Formula & Symmetry & Case & Theory & Remark & Result \\
\hline
Ge$_2$OSc$_4$ & I4/mmm & antimony replacing germanium, site fraction 1/10 & vdW-DF-cx & - & DOS within ~0.4 eV of E$_F$ 0.783 states/eV per atom \\
WTi2SiC4 & Pm & neutral Si interstitial, 32-atom cell & HISS & - & DOS within ~0.4 eV of E$_F$ 0.217 states/eV per atom \\
NiRu$_3$Sc$_2$ & R$\bar{3}$m & neutral nickel on the ruthenium site, cell size N$_{atoms}$ = 24 & DFT (r2SCAN) & - & DOS within ~0.4 eV of E$_F$ 0.802 states/eV per atom \\
AlPt$_5$ & C2/m & zinc replacing platinum (site 2 of 3), site fraction 1/30 & DFT (PBEsol) & - & DOS within ~0.4 eV of E$_F$ 0.715 states/eV per atom \\
Ta$_3$W & P4/mmm & hafnium replacing tungsten, site fraction 1/8 & mTASK & - & DOS within ~0.4 eV of E$_F$ 0.994 states/eV per atom \\
Ca$_6$LaTe$_8$ & I4/mmm & - & HSEsol & - & DOS within ~0.4 eV of E$_F$ 0.345 states/eV per atom \\
Au$_4$SbSr & F$\bar{4}$3m & neutral strontium on the antimony site, cell size N$_{atoms}$ = 24 & DFT (r2SCAN) & - & DOS within ~0.4 eV of E$_F$ 0.224 states/eV per atom \\
SrCa2YPt & P2/m & Ba substituting for Sr, 1 in 6 & hybrid DFT (HSE06) & - & DOS within ~0.4 eV of E$_F$ 0.661 states/eV per atom \\
MgSc2Ru4Al & P4/mmm & Si substituting for Al, 1 in 4 & DFT (r2SCAN) & - & DOS within ~0.4 eV of E$_F$ 0.923 states/eV per atom \\
WTiV2O8 & Cmmm & Nb substituting for V, 1 in 4 & MS0 & - & DOS within ~0.4 eV of E$_F$ 0.242 states/eV per atom; spin polarisation in the vicinity of the Fermi level 42.00 %; total spin magnetic moment of the cell 7.816 μB; maximum spin magnetic moment on a single atom 2.030 μB \\
Mo$_3$NbS$_4$Se$_4$ & Pmm2 & - & MS-PBEl & - & DOS within ~0.4 eV of E$_F$ 0.323 states/eV per atom \\
Co$_5$Cu$_2$Ni$_3$ & Pm & neutral nickel on the copper site (next to 8 Co, 2 Cu and 2 Ni), cell size N$_{atoms}$ = 40 & DFT (PBEsol) & doubtful: it relaxed to a cell whose proportions differ from the given one's by over 8% & DOS within ~0.4 eV of E$_F$ 1.082 states/eV per atom; spin polarisation in the vicinity of the Fermi level -66.20 %; total spin magnetic moment of the cell 40.92 μB; maximum spin magnetic moment on a single atom 1.717 μB \\
Pb2ZnReO6 & I4/m & - & DFT (r2SCAN) & - & DOS within ~0.4 eV of E$_F$ 0.286 states/eV per atom; spin polarisation in the vicinity of the Fermi level 82.82 %; maximum spin magnetic moment on a single atom 0.850 μB \\
Cu$_9$Hf$_2$Sc & C2/m & gold replacing copper (site 3 of 3), site fraction 1/27 & hybrid DFT (HSE06) & - & DOS within ~0.4 eV of E$_F$ 0.595 states/eV per atom \\
YUO4 & I41/amd & - & vdW-DF2 & doubtful & DOS within ~0.4 eV of E$_F$ 0.642 states/eV per atom; spin polarisation in the vicinity of the Fermi level 80.74 % \\
CdSn$_2$Te$_3$ & I4/mmm & - & DFT (r2SCAN) & - & DOS within ~0.4 eV of E$_F$ 0.185 states/eV per atom \\
BiPt$_9$Sn$_2$ & P4/mmm & - & rev-vdW-DF2 & - & DOS within ~0.4 eV of E$_F$ 0.514 states/eV per atom \\
CHfNZr & P4mm & - & DFT (PBEsol) & - & DOS within ~0.4 eV of E$_F$ 0.237 states/eV per atom \\
LaYScGa2 & F222 & - & optPBE-vdW & - & DOS within ~0.4 eV of E$_F$ 1.074 states/eV per atom \\
C$_6$Cr$_{23}$ & Fm$\bar{3}$m & calcium replacing chromium (12-fold site), site fraction 1/23 & v2-sregTM & - & DOS within ~0.4 eV of E$_F$ 0.821 states/eV per atom \\
C$_7$Hf$_2$Nb$_2$Ta$_3$ & I4mm & - & HSEsol & - & DOS within ~0.4 eV of E$_F$ 0.241 states/eV per atom \\
PdNiGe & P4/nmm & Sn substituting for Ge, 1 in 8 & vdW-DF3-opt1 & - & DOS within ~0.4 eV of E$_F$ 0.232 states/eV per atom \\
MoN$_4$Ta$_3$ & P2/m & arsenic replacing nitrogen (next to 1 Mo and 5 Ta), site fraction 1/16 & hybrid DFT (HSE06) & - & DOS within ~0.4 eV of E$_F$ 0.261 states/eV per atom \\
InNY$_2$ & R$\bar{3}$m & phosphorus replacing nitrogen, site fraction 1/7 & DFT (r2SCAN) & - & DOS within ~0.4 eV of E$_F$ 0.478 states/eV per atom \\
Pt$_2$RhSc & P4/mmm & neutral platinum vacancy, cell size N$_{atoms}$ = 32 & DFT (PBEsol) & - & DOS within ~0.4 eV of E$_F$ 0.809 states/eV per atom \\
MgP$_2$Pd$_5$Sr & P4/mmm & arsenic replacing phosphorus, site fraction 1/8 & DFT (PBEsol) & - & DOS within ~0.4 eV of E$_F$ 0.348 states/eV per atom \\
GeSe$_4$Sn & - & antimony replacing tin in a sheet, x_Sb = 25% & DFT (PBEsol) & - & DOS within ~0.4 eV of E$_F$ 0.230 states/eV per atom \\
Zr2V3Al & R-3m & - & DFT (PBEsol) & - & DOS within ~0.4 eV of E$_F$ 1.502 states/eV per atom \\
Ag$_2$GaMg$_6$ & P$\bar{3}$m1 & - & AM05 & doubtful & DOS within ~0.4 eV of E$_F$ 0.290 states/eV per atom \\
Ni$_3$W & Pm$\bar{3}$n & - & DFT (PBEsol) & - & DOS within ~0.4 eV of E$_F$ 0.409 states/eV per atom; G$_{Hill}$ 55.94 GPa; aggregate Young's modulus Y (VRH) 157.0 GPa; c$_{11}$ 503.3 GPa; c$_{12}$ 153.9 GPa; c$_{44}$ 19.52 GPa \\
NiSi$_5$Zr$_6$ & C2/m & dopants on nearby sites & HISS & - & DOS within ~0.4 eV of E$_F$ 0.428 states/eV per atom \\
AuCu$_5$Sn$_6$ & R$\bar{3}$ & arsenic replacing tin, site fraction 1/12 & r2SCAN+SOC & - & DOS within ~0.4 eV of E$_F$ 0.332 states/eV per atom \\